First-principles data

Formula  Symmetry  Theory  Result
Ga2AlVO6  C2/c  r2SCAN+U  field gradient Vzz (Ga) -4.07 ×10²¹ V/m²; field gradient's asymmetry (Ga) 0.29; quadrupole coupling size (Ga) 16.8 MHz; highest NQR line (Ga) 8.53 MHz; field gradient Vzz (Al) -0.93 ×10²¹ V/m²; field gradient's asymmetry (Al) 0.56
La2Cu5Ga  Cmcm  r2SCAN  field gradient Vzz (Ga) 1.20 ×10²¹ V/m²; field gradient's asymmetry (Ga) 0.68; quadrupole coupling size (Ga) 4.95 MHz; highest NQR line (Ga) 2.66 MHz
BaTiCuAs2  I-4m2  r2SCAN  field gradient Vzz (Ba) -5.80 ×10²¹ V/m²; field gradient's asymmetry (Ba) 0.00; quadrupole coupling size (Ba) 33.1 MHz; highest NQR line (Ba) 16.5 MHz; field gradient Vzz (Ti) -0.01 ×10²¹ V/m²; field gradient Vzz (Cu) 1.50 ×10²¹ V/m²
Y7CoI12  R-3  r2SCAN+rVV10  field gradient Vzz (Co) -0.65 ×10²¹ V/m²; field gradient's asymmetry (Co) 0.00; quadrupole coupling size (Co) 6.63 MHz; highest NQR line (Co) 1.42 MHz